Compound  Symmetry  System  Method  Dissolution energy of technetium [eV]  ΔH_sol(Tc) at saturation [eV]  Change in supercell volume due to one Tc atom [Å^3]
rhombohedral Hf₃TiN₄  R-3m  isolated Tc impurity  r2SCAN  1.32  1.45  -2.6
hexagonal Ti₄AlC₃  P6₃/mmc  isolated Tc impurity  r2SCAN  -0.09  1.00  -4.4
orthorhombic Hf₃BN₂  Immm  isolated Tc impurity  r2SCAN  2.64  3.41  -3.8